We ran optB88-vdW//r2SCAN+rVV10 on an inhibitor layer of 1,3-dimethylimidazol-2-ylidene (bound by IMe → C5H7N2* + ½ H2) on bare Mo(110) (1.54 nm² cell) (remark: r2SCAN+rVV10 missed its lab check on layers' densities and losses) and found that its reaction energy per molecule for raising the grafting density from 0 to 0.7 nm⁻² is -2.92 eV, its reaction energy per molecule for raising the grafting density from 0.7 to 1.3 nm⁻² is -2.69 eV, its reaction energy per molecule for raising the grafting density from 1.3 to 2 nm⁻² is -2.23 eV, its reaction energy per molecule for raising the grafting density from 2 to 2.6 nm⁻² is -1.83 eV and its reaction energy per molecule for raising the grafting density from 2.6 to 3.3 nm⁻² is -0.79 eV.
We ran scalar-relativistic PBE0 on an isolated pair of neutral C and I atoms (lowest electronic state found, relative to the separate atoms) (remark: not checked against measurements) and found that its E<sub>int</sub> at R = 0.2 Å is 6047.4 eV, its E<sub>int</sub> at R = 0.25 Å is 3756.9 eV, its E<sub>int</sub> at R = 0.3 Å is 2473.9 eV, its E<sub>int</sub> at R = 0.35 Å is 1721.6 eV, its E<sub>int</sub> at R = 0.4 Å is 1248.6 eV and its E<sub>int</sub> at R = 0.45 Å is 925.9 eV.